r²SCAN+rVV10 gives Ti$_{2}$Cr$_{2}$AgCuS$_{8}$ (space group Imm2) a magnetic moment per atom of 0.4 μ_B/atom.
DFT (PBE) predicts that NaMoCs$_{2}$F$_{6}$ (space group Fm-3m) (+2.4% biaxial strain parallel to (111)) has a magnetic moment per atom of 0.3 μ_B/atom.
DFT (PBE) predicts that CoMnSc (space group Amm2) (remark: doubtful) has a magnetic moment per atom of 0.3 μ_B/atom.
optB88-vdW gives NiPtFe$_{6}$ (space group P4/mmm) (+1% biaxial strain parallel to (001)) a magnetic moment per atom of 2.1 μ_B/atom.